At the r²SCAN level, Ta3C2As2 (P-3m1, trigonal) shows a formation energy from the elements of -0.43 eV per atom.
At the r²SCAN level, Ru7RhB16 (Imm2, orthorhombic) shows a formation energy from the elements of -0.28 eV per atom.